Simulation summary

Q: What does optB88-vdW give for Ru$_4$AlSi$_3$ in No. 229?
A: The density of states within about 0.4 eV of the Fermi level is 0.243 states/eV per atom.

Task: estimate the LDA result for HfTiH$_4$ in No. 123.
Answer: density of states within about 0.4 eV of the Fermi level 0.301 states/eV per atom, shear modulus (Hill average) 35.71 GPa, Young's modulus (Hill average) 99.70 GPa, highest zone-centre vibration of the computed cell 1419 cm⁻¹, Poisson's ratio (Hill average) 0.396 and longitudinal speed of sound in a polycrystal 4.968 km/s